{"compound": "cubic aluminum arsenide (100) covered by cubic scandium trialuminide (100), lattice match 2", "method": "r2SCAN+rVV10", "remark": "this method failed a lab check: work of separation", "work of separation [J m⁻²]": 1.73}
{"compound": "W(110) on BaWO4(001) (scheelite structure)", "method": "r2SCAN+rVV10", "remark": "this method failed a lab check: a work of adhesion's change between two substrates", "work of separation [J m⁻²]": 1.34, "work of adhesion (lesser of the work of separation and twice the metal surface energy) [J m⁻²]": 1.34, "θc [deg]": 131}